Calculated properties

crystal & space group & case & theory & remark & result \\
\hline
Ni3In & Pm-3m & - & r²SCAN & - & crystallographic density Dx 9.55 g/cm3; decomposition energy ΔEd (compound minus competing phases) 71 meV per atom; cohesive energy 4.13 eV per atom; total density of states (TDOS) at EF 0.67 per eV per atom \\
tetragonal Cs₃CdBr₅ & I4/mcm & - & DD-r2SCANH with spin-orbit coupling & - & computed bandgap 5.9 eV \\
tetragonal TlInSe2 & I4/mcm & element: Tl & a learned potential, harmonic, on a structure that the potential relaxed and DFT didn't & - & MLIP-predicted lowest ω_opt(Γ) (< 0 if imaginary) 24 cm⁻¹; highest zone-centre mode wavenumber from an ML force field neglecting LO/TO splitting 240 cm⁻¹; MLIP-predicted frequency of the softest cell-doubling mode (negative for an unstable mode) 17 cm⁻¹; imaginary soft-mode frequency from an ML potential (most negative value, 0 if none) 0 cm⁻¹; MLIP maximum phonon frequency 240 cm⁻¹; ⟨ωph⟩ (ML potential) 108 cm⁻¹ \\
TiMn2Fe4Ga6 & Immm & - & r²SCAN & - & magnetization M 1.0 Bohr magnetons per atom \\
orthorhombic SrEuZr₂O₆ & Cmmm & - & r²SCAN & the magnetic order is undecided & magnetization M 0.0 Bohr magnetons per atom \\
Zr3Ti2CSb3 & P63/mcm & - & r²SCAN & - & heat of formation -0.8 eV per atom \\
tetragonal Na₂Li₂BaTe₃ & P4mm & - & r²SCAN & - & heat of formation -1.3 eV per atom \\
Na5Mg3Mn2Se10 & C2/m & - & r²SCAN & - & magnetization M 0.3 Bohr magnetons per atom \\
tetragonal ScTa₂C₃ & I4/mmm & - & r²SCAN & - & magnetization M 0.0 Bohr magnetons per atom \\
hexagonal Ti₂AgN & P6₃/mmc & - & r²SCAN & - & mean atomic volume 14 Å³ per atom \\
triclinic Rh₂F₁₃ & P1̄ & - & r²SCAN & - & mean atomic volume 14 Å³ per atom \\
In3Hf4Ta3O20 & P-1 & - & r2SCANh & - & computed bandgap 5.2 eV \\